Simulation summary

formula; space group; theory; volume [Å³/atom]
monoclinic BeZn3Al4Sb4Te4; Pm, no. 6; r2SCAN+rVV10; 27.9